Within r²SCAN, CdZn2SeTe2 in No. 44 is found to have a formation energy per atom of -0.64 eV per atom. NaLiAg2HfS4 in P-42m was studied in LDA, where its computed bandgap equals 1.54 eV. Within HSEsol, Ga5Al3N6As2 in No. 156 is found to have a computed bandgap of 0.00 eV. Within PBEsol, Ba3Eu3Ca2Mg4 in No. 139 (remark: not the ground state) is found to have a ΔE_mix vs. P4/mmm Ba3CaMg2 and P4/mmm Eu3CaMg2 of 25.14 meV atom⁻¹, a Hill-averaged Poisson ratio of 0.253, a vL (polycrystal) of 2.819 km s⁻¹, a vt (polycrystal) of 1.621 km s⁻¹ and an elastic-constant Debye temperature TD of 158.9 K. Within r²SCAN, vacancy-ordered double perovskite cesium hexaiodohafnate is found to have a formation energy per atom of -1.62 eV per atom. GeSi8C in No. 160 (at 16 GPa) was studied in PBEsol (remark: without LO-TO splitting), where its highest-frequency Γ mode without LO–TO splitting equals 781 1/cm. ScIn2AlN4 in No. 65 was studied in PBEsol (remark: doubtful), where its direction-averaged optical dielectric constant equals 8.684 and its long-wavelength index of refraction (isotropic average) equals 2.947. ZnPd5Al4 in No. 123 was studied in PET-OMat-S (machine-learned potential), where its single-crystal elastic constant C44 equals 75.38 GPa, its Hill-averaged Poisson ratio equals 0.362, its vL (polycrystal) equals 5.030 km s⁻¹, its vt (polycrystal) equals 2.337 km s⁻¹ and its elastic-constant Debye temperature TD equals 321.1 K. VPbO2 in R-3m was studied in LDA, where its electronic DOS in a window of about ±0.2 eV centered on the Fermi energy equals 1.020 states/eV per atom, its average electron speed at the Fermi level equals 2.108 10⁵ m/s, its spin polarization near the Fermi level equals 90.23 % and its largest local magnetic moment (spin contribution) equals 1.656 μB. Nb3Au2 in No. 139 was studied in r2SCAN+SOC, where its electronic DOS in a window of about ±0.2 eV centered on the Fermi energy equals 0.664 states/eV per atom. TaVN2 in P321 was studied in PBEsol, where its V/N equals 10.2 A^3/atom. NbMoS3Se in P3m1 was studied in rVV10 (remark: without LO-TO splitting), where its highest-frequency Γ mode without LO–TO splitting equals 397 1/cm. Cd6S5Se in No. 164 was studied in HSE06, where its computed bandgap equals 0.71 eV. Within TASK, Li2SiSe3 in No. 9 (remark: doubtful) is found to have an average electron effective mass of 1.77 m0. Within PBEsol, MgZn4Se4Te in No. 44 is found to have a V/N of 24.2 A^3/atom. Within r²SCAN, In2GaAlN4 in No. 160 is found to have a formation energy per atom of -0.50 eV per atom. Within PBEsol, K2LaBiSe4 in P2/m is found to have an elastic-constant Debye temperature TD of 211.1 K. Within r²SCAN, fluorite-type CoSi2 in Fm-3m (-3% uniaxial strain along [111], other dimensions held) is found to have an electronic DOS in a window of about ±0.2 eV centered on the Fermi energy of 0.313 states/eV per atom, an average electron speed at the Fermi level of 7.929 10⁵ m/s, a directionally averaged bare plasma frequency of 6.676 eV, a basal-plane Drude plasma energy ħω_p of 6.649 eV, an ωp ∥ c of 6.731 eV and a product of resistivity and electron mean free path, averaged over directions of 9.173 10⁻¹⁶ Ω m². Experimentally, unstrained CoSi2 (Fm-3m) has a plasma energy of 5.8 eV (optical). Ga7P2As2Sb3 in R3m was studied in r2SCAN+D3(BJ)-ATM, where its V/N equals 24.3 A^3/atom. Within r²SCAN, ScBi2InO6 in No. 146 is found to have a single-crystal elastic constant C33 of 119.0 GPa, a single-crystal elastic constant C44 of 35.53 GPa, a Hill-averaged Poisson ratio of 0.314, a vL (polycrystal) of 4.128 km s⁻¹, a vt (polycrystal) of 2.151 km s⁻¹ and an elastic-constant Debye temperature TD of 296.3 K. Within HISS, Ba2IrZnN in No. 123 (-2% uniaxial strain along [110]) is found to have a computed bandgap of 0.00 eV. Mg2SSe in No. 166 was studied in MS0, where its V/N equals 18.9 A^3/atom. Within PBEsol, Ag5Li in No. 47 (on the lattice of Ag5Cu) is found to have a lowest optical-branch frequency at the BZ center (negative for an imaginary mode) of 46.61 1/cm. 27R-SiC in R3m (+3% uniaxial strain along [1-100], other dimensions held) was studied in r2SCAN0, where its computed minimum direct band gap equals 5.162 eV. In experiments on unstrained SiC (3C, F-43m), the smallest direct gap is 5.8 eV (X5v-X1c critical point transition, assigned with band calculation, reflectivity).